Calculated properties

1. MgZnGa₄O₈ (No. 12), neutral Mg_Ga center (4-fold site), 28-site supercell: r2SCAN average outward breathing displacement of the defect's nearest neighbours 0.077 Å, greatest distance moved by any host atom 0.120 Å
2. Nb₆FeSn (No. 200), Co_Fe center, 1 out of 4: PBEsol (remark: doubtful) total spin magnetic moment of the cell 2.677 μ_B
3. NaLiBe2As2 (P-3m1), neutral Be interstitial, 54-atom cell, from the pure elements: MACE-MPA-0 (machine-learned potential) energy of formation 1.31 eV
4. V₃InC₂ (No. 194), neutral Vac_In center, 48-site supercell: LDA DOS near EF (about ±0.4 eV) 0.657 states/eV per atom
5. ScIn₆GaN₈ (No. 6), neutral V_In center (site 5 of 6), 32-atom supercell, referenced to the pure elements: LDA (remark: doubtful: it includes the strain energy of another functional's geometry) energy of formation 6.88 eV
6. Ag₂ZnF₅ (No. 63), (0 0 1)-oriented surface, d_slab = 15.9 Å: MS-B86bl vacuum work function 6.55 eV
7. VIr₂Al₈ (No. 71), (0 0 1)-oriented surface, d_slab = 16.6 Å: r2SCAN surface energy per unit area 2.13 J m⁻²
8. Ba2BiAs5 (Cm): PBEsol ΔHf -0.61 eV/atom
9. Hf₂NiGe₂ (No. 12): MACE-MPA-0 (machine-learned potential) volume per atom 16.7 Å³/atom
10. CsLiFeS₂ (No. 67), P_S center, 1 out of 12: N12 (remark: doubtful: it includes the strain energy of another functional's geometry) energy of substitution 1.72 eV
11. Mg₃Pb₅S₈ (No. 38), neutral V_S center (site 2 of 6), 32-atom supercell, referenced to the pure elements: LDA (remark: doubtful: it includes the strain energy of another functional's geometry) energy of formation 2.80 eV
12. layered lithium niobite, Ge_Li center, 1 out of 8: r2SCAN a 2.915 Å, unit-cell parameter c 10.74 Å, mean dopant-site bond length (CN = 6) 2.220 Å, lattice volume change on a per-atom basis 3.768 %